Crystal & System & Theory & Remark & ¹⁷O NMR quadrupolar coupling parameter C_Q [MHz] & Electric-field-gradient (EFG) asymmetry η \\
\hline
amorphous InGaZnO4 of low density (5.53 g/cm³) & O atom (bonded to 1 In and 3 Zn; 3.54 Å from the defect) at an O vacancy (charge +2; the missing O was bonded to 1 Ga and 2 Zn; nearest metals Zn at 2.2 Å, Ga at 2.3 Å, Zn at 2.5 Å, Zn at 3.1 Å and Ga at 3.7 Å) & DFT (r2SCAN) & such values missed their lab check; a learned potential made the glass & 2.74 & 0.48 \\